DFT results

At the HSE level, orthorhombic Mg2ZnCdPt2O8 in Imm2 (remark: doubtful: it includes the strain energy of another functional's geometry) shows an energy of mixing ΔE_mix (reference states: MgZnPtO4 and MgCdPtO4, both in space group Imma) of 11.48 meV/atom.